DFT results

r2SCAN meta-GGA predicts that a Zn atom (bonded to 4 O and 1 H; to 4 O without the defect; 1.90 Å from the defect) at an O vacancy holding one H (charge -1; as H on metal; the missing O was bonded to 1 In and 3 Zn; nearest metals In at 1.4 Å, Zn at 2.2 Å, Zn at 2.4 Å, Zn at 3.0 Å and In at 3.2 Å) in InGaZnO4 with an amorphous structure (remark: such values missed their lab check; a learned potential made the glass; metals trap two of the electrons, and in HSE06 such forms are almost never as stable as charge +1; includes a lasting rearrangement of the glass) has a quadrupole coupling C_Q of ⁶⁷Zn of -11.9 MHz and a field-gradient asymmetry η of 0.54.